Calculated properties

formula & space group & theory & result \\
\hline
Sc₃S₄ & I4/mmm, No. 139 & DFT-r2SCAN & resistivity at 300 K of a square wire 8 nm wide in r2SCAN, with any correction for spin-orbit coupling 40.8 μΩ cm; Drude lifetime of the electrons at 300 K in r2SCAN, with any correction for spin-orbit coupling 14.3 fs; phonon-limited resistivity at 77 K by Ziman's formula in r2SCAN, with any correction for spin-orbit coupling 2.27 μΩ cm; plasma energy in r2SCAN 3.62 eV; rise of the phonon-limited resistivity with temperature at 300 K in r2SCAN, with any correction for spin-orbit coupling 0.400 % per K; ratio of the highest to the lowest resistivity by direction in r2SCAN, with any correction for spin-orbit coupling 1.25 \\
YB & R-3m & r²SCAN+D4 & density 4.85 g/cm³; energy above competing phases 67 meV/atom; states at Fermi level 0.83 per eV per atom \\